{"formula": "HfF₄ (100)", "case": "ligand transfer F* + AlCl(CH3)2 → Cl* + AlF(CH3)2, which hands Cl to a top Hf atom (originally bonded to 6 F; already with 1 Cl in place of as many F), 1.52 nm² cell", "xc": "transition-state theory on RPBE//r2SCAN+rVV10", "remark": "r2SCAN+rVV10 missed its lab check on barriers; a higher saddle may lie on the way; a lower path may exist; the products lie above the transition state; the saddle may be that of another motion", "log10 of the unimolecular rate constant in s⁻¹ at 150 °C, adsorbed state to transition state": 6.2, "log10 of the unimolecular rate constant in s⁻¹ at 250 °C, adsorbed state to transition state": 7.5, "log10 of the unimolecular rate constant in s⁻¹ at 350 °C, adsorbed state to transition state": 8.5}
{"formula": "a shorted capacitor of wurtzite Al0.67Sc0.33N (0001) between Ni(111) electrodes", "case": "8 cation planes thick, ordered alloy with zigzag chains of the rarer cation, fcc Ni strained to fit the film, abrupt single-domain model", "xc": "LDA on r2SCAN+rVV10 geometries", "remark": "not checked against measurements", "out-of-plane electric field Ez inside the film (negative if antiparallel to P) [MV/cm]": 0.5}
{"formula": "fluorinated monoclinic HfO2(-111), with 18.3 F per nm²", "case": "I atom (bonded to Hf; one of 3 alike) of intact adsorbed HfI4, coverage 0.76 per nm²", "xc": "r2SCAN on r2SCAN+rVV10 geometries", "remark": "the surface is metastable, as it has a lower form; at best metastable, as a reacted form is lower; a bond of the surface opens", "I Bader charge (ground state) [e]": -0.47, "Q_Bader of I (final state, incl. core-hole charge) [e]": 0.16, "change in adsorbate Bader electron population from the ground state to the core-hole state (overestimates electron transfer)": 0.14, "spread of initial-state I 3d5/2 binding-energy shifts over like sites (maximum minus minimum) [eV]": 0.06}
{"formula": "indium zinc oxide (amorphous, 1 In per 1 Zn)", "case": "In atom (with a share of the trapped electrons; neighbours O at 2.08, 2.09 and 2.10 Å; nearest metal Zn at 2.60 Å; 1.22 Å from the defect) at an O vacancy (charge 0; the missing O was bonded to 1 In and 2 Zn; nearest metals In at 1.2 Å, Zn at 1.8 Å, Zn at 1.8 Å, In at 3.4 Å and Zn at 3.5 Å)", "xc": "DFT-r2SCAN", "remark": "not checked against measurements; a learned potential made the glass; with the core hole its sign may differ", "initial-state In 1s core-level shift (CLS) from the mean In binding energy in the defect-free film [eV]": 0.13, "change in the atom's initial-state In 1s binding energy on introducing the defect [eV]": 0.28}
{"formula": "C dangling bond (three Si back bonds) near the interface of SiO₂ with the polar faces of 4H-SiC", "case": "0.8 Å into the 4H-SiC from interface 2, the C face, (000-1), of 4H-SiC against SiO2, total charge 0, reaction: C• + H2 → C-H + H", "xc": "DFT-HSE06", "remark": "one path at one site in one model; this method missed its lab check", "reaction energy ΔEr with non-interacting reactants and non-interacting products [eV]": 0.19}
{"formula": "gaseous FeCl2(CO)", "case": "name: carbonyldichloroiron", "xc": "binary-encounter-Bethe (BEB) theory on G0W0 levels//ωB97X-D3(BJ)", "remark": "not checked against measurements", "total ionization cross section at an incident electron energy of 70 eV [Å²]": 12.8, "total ionization cross section at an incident electron energy of 100 eV [Å²]": 12.7, "total ionization cross section at an incident electron energy of 200 eV [Å²]": 10.6, "total ionization cross section at an incident electron energy of 500 eV [Å²]": 6.52, "total ionization cross section at an incident electron energy of 1000 eV [Å²]": 4.05}
{"formula": "a bilayer of GaSe-type Ga2SSe (S-Ga-Ga-Se from the bottom) on SnS2 in AbC AbbA stacking", "case": "sites lettered from the bottom, anions in capitals, strained to a common lattice", "xc": "optB86b-vdW", "remark": "not checked against measurements; sensitive to the choice of valence shells", "interlayer separation measured between the facing planes of atoms [Å]": 2.997}
{"formula": "IrCp(CO)2 adsorbed on Ir(111) precovered with 1.9 (Cp) per nm²", "case": "1.61 nm² cell", "xc": "optB88-vdW//rev-vdW-DF2", "remark": "the same calculation in rev-vdW-DF2 missed its lab check on clean surfaces; an adsorbate's ring lies on the surface, and has nearly left its metal; the layer has a lower arrangement that the search missed", "adsorption energy E_ads (negative = bound) [eV]": -3.00, "change in E_ads with respect to the pristine surface (positive = less strongly bound) [eV]": 0.45}
{"formula": "diamond cubic Si", "sg": "Fd-3m", "case": "I on Si's site, charge +2, 1 unpaired electron, no free-carrier scattering, 1e20 defects/cm³", "xc": "r2SCAN + T-matrix and Boltzmann transport", "remark": "this method missed its lab check on dopants that give free carriers; leaves out scattering by the defect's spin or reorientation", "lattice thermal conductivity κL at 200 K [W m⁻¹ K⁻¹]": 73.5, "lattice thermal conductivity κL at 400 K [W m⁻¹ K⁻¹]": 45.4, "lattice thermal conductivity κL at 600 K [W m⁻¹ K⁻¹]": 33.8}
{"formula": "Ge₄Se₃S", "sg": "P1̄", "case": "niobium-on-germanium substitution (Nb_Ge), an ordered alloy, on the 2i site with 1 S + 2 Se neighbours at a mean 2.53 Å", "xc": "r2SCAN+rVV10 with HSE06 band edges", "remark": "less sure for a partly filled d or f shell; a charge may not be stable", "(+/2+) thermodynamic transition level above the valence band edge [eV]": 0.09, "(+/2+) thermodynamic transition level below the conduction band edge [eV]": 1.36, "(−/0) thermodynamic transition level above the valence band edge [eV]": 1.12, "(−/0) thermodynamic transition level below the conduction band edge [eV]": 0.33, "(2−/−) thermodynamic transition level above the valence band edge [eV]": 1.36, "(2−/−) thermodynamic transition level below the conduction band edge [eV]": 0.10}
{"formula": "vacuum-separated Hf₀.₅Zr₀.₅O₂ (001) slab containing 6 cation layers and constructed from the monoclinic structure (space group P21/c)", "case": "Hf and Zr in alternate planes, 2×1 cell, bare, doped with 1 N for O and 1 F for O per 53 Å² cell, dopants in the outermost cation layer at the face with the lower vacuum level before doping", "xc": "PBEsol on r2SCAN+rVV10 geometries", "remark": "the same calculation in r2SCAN+rVV10 missed its lab check", "segregation energy E_seg relative to the slab center (negative = favorable) [eV per N]": -0.903}
{"formula": "zinc-blende ZnSe", "sg": "F4̄3m", "case": "indium–nitrogen defect pair (In_Zn–N_Se), charge 0, C3v symmetry, local vibrational mode: the highest of 2, mainly a stretch of In-N", "xc": "HSE06 at r2SCAN's lattice", "harmonic vibrational frequency (64-site supercell, single k-point) [cm⁻¹]": 556}
{"formula": "Ru", "sg": "P63/mmc", "case": "randomly placed Cu atoms on Ru sites, 3.1 per 100 lattice sites", "xc": "DFT-PBEsol", "theoretical density [g/cm3]": 12.6, "(V − V_perfect)/V_perfect at equal number of lattice sites (uncertainty ≥ 0.5 pp) [%]": -0.3}
{"formula": "non-crystalline In–Ga–Zn oxide with [In]:[Ga]:[Zn] = 3:1:1", "case": "O atom (neighbours In at 2.05 Å (which has 5 O), In at 2.06 Å (5 O), In at 2.28 Å (6 O)), defect-free, quenched sample 5, 1 eV broadening, energy scale calibrated to ZnO's measured peak", "xc": "r2SCAN with half a core hole", "remark": "such values missed their lab check; a learned potential made the glass", "onset energy of the oxygen K-edge NEXAFS spectrum at the 0.25 Mb level [eV]": 530.97, "center of mass of the O K-edge XAS spectrum between 528 and 548 eV [eV]": 538.37, "position of the 1st of 3 absorption peaks at the O K edge [eV]": 533.4, "energy of the 2nd of 3 peaks in the O K-edge XANES [eV]": 537.6, "O K-edge photoabsorption peak location (no. 3 of 3) [eV]": 547.1}
{"formula": "tantalum carbide (Ta₂C)", "sg": "P3̄m1", "case": "O trapped at a vacancy of C, O next to 6 Ta, including the vacancy's formation, O taken from H2O with release of H2, removed C referred to the pure element", "xc": "DFT-r2SCAN", "remark": "not checked against measurements", "E_sol (no ZPE) [eV]": 1.35, "dissolution energy including zero-point vibrational energy [eV]": 1.12}
{"formula": "reaction Cu(P(CH3)3)(acac)* → Cu(P(CH3)3)* + acac* on Al-terminated θ-CuAl2(001) precovered with 8.2 O per nm²", "case": "1.83 nm² cell, acac: acetylacetonate", "xc": "rev-vdW-DF2", "remark": "the layer has a lower arrangement that the search missed; the saddle has no imaginary mode on a rigid slab; the surface itself rearranges; counts from the reactant's rearranged layer; the search may have missed a lower arrangement of the layer; the saddle is mainly another motion than the bond's breaking", "Cu-O bond length in the transition state (breaking bond) [Å]": 2.19, "net adsorbate charge at the transition state from Bader analysis [e]": -2.00, "change in forward activation energy on including zero-point energy [eV]": -0.01}
{"formula": "indium zinc oxide (amorphous, 5 In per 1 Zn)", "case": "In atom (bonded to 5 O; to 4 O without the defect; 2.85 Å from the defect) at an O vacancy (charge +2; the missing O was bonded to 4 In; nearest metals In at 2.3 Å, In at 2.7 Å, In at 2.7 Å, In at 2.9 Å and In at 3.5 Å)", "xc": "DFT-r2SCAN", "remark": "not checked against measurements; a learned potential made the glass; includes a lasting rearrangement of the glass; without the cell's charged background, about 0.2 eV higher per unit of positive charge; with the core hole its sign may differ", "initial-state In 1s core-level shift (CLS) from the mean In binding energy in the defect-free film [eV]": 0.24, "change in the atom's initial-state In 1s binding energy on introducing the defect [eV]": -0.11}
{"formula": "tetragonal SrTiO₃", "case": "magnesium–niobium defect pair (Mg_Ti–Nb_Ti), charge -1", "xc": "DFT-r2SCAN", "remark": "such values missed their lab check, which had only other elements", "initial-state EB(defective) − EB(pristine) for Ti 2p, averaged over 2 atoms 4.3 Å from the defect center [eV]": -0.29, "initial-state EB(defective) − EB(pristine) for Sr 3d, averaged over 3 atoms 4.7 Å from the defect center [eV]": 0.03, "defect-induced change in the 2p binding energy of one titanium atom 5.8 Å from the center of the defect (initial-state model, relative to the perfect crystal) [eV]": -0.27}
{"formula": "beta-Si₃N₄", "case": "carbon-on-silicon substitution (C_Si), net spin 1 μB at charge +1 and 0 μB at charge 0", "xc": "DFT-HSE06", "remark": "one vibration describes it poorly; from an extrapolated curve; such values missed their lab check", "SHR in charge state +1, from the geometry of charge state 0": 28}
{"formula": "silicon vacancy near the interface of HfO₂/SiO₂ on the (001) surface of Si", "case": "4.4 Å into the Si from interface 1, the upper (001) face of Si against SiO2, at a site bonded to 4 Si", "xc": "DFT-r2SCAN", "remark": "one site in one model; a nearby site is lower; a lower state of another sort isn't counted; a broken-symmetry spin state; the same calculation in HSE06 missed its lab check", "thermodynamic charge-state transition energy (0/-1) from the top of the silicon valence band [eV]": 0.25}
{"formula": "reaction CpH* → (Cp)* + H* on Si-terminated HfSi(210) (axes b < c < a)", "xc": "RPBE//rev-vdW-DF2", "remark": "not checked against measurements", "reaction energy E_rxn, non-interacting separate adsorbates [eV]": -0.77}
{"formula": "a bilayer of GaSe-type GaInS2 (S-In-Ga-S from the bottom) on SnSe2 sliding from AbC AbbA to AbC BccB stacking", "case": "sites lettered from the bottom, anions in capitals, strained to a common lattice", "xc": "DFT (LDA)", "remark": "not checked against measurements", "peak interlayer shear stress (out of AbC AbbA stacking) [MPa]": 383}
{"formula": "tantalum carbide (TaC)", "sg": "Fm3̄m", "case": "I trapped at a vacancy of C, I next to 6 Ta and 12 C", "xc": "PBEsol on rescaled r2SCAN geometries", "remark": "not checked against measurements; the small cell strains the interstitial, raising its energy; the small cell strains the trapped impurity, raising its energy", "Eb of interstitial I to the vacancy (no ZPE, Eb > 0 for attraction) [eV]": 5.35, "I–vacancy binding energy (relative to interstitial I, positive for attraction, with r2SCAN ZPE correction) [eV]": 5.35}
{"formula": "cobalt silicide (CoSi)", "sg": "P2₁3", "case": "P trapped at a vacancy of Co, P next to 6 Co and 4 Si, one Si atom moved from its own site to a site of Co, including the vacancy's formation, P taken from PH3 with release of H2, removed Co referred to the pure element", "xc": "r2SCAN+rVV10 on rescaled r2SCAN geometries", "remark": "not checked against measurements", "E_sol (no ZPE) [eV]": 3.63, "solution energy E_sol with r²SCAN ZPE [eV]": 3.45}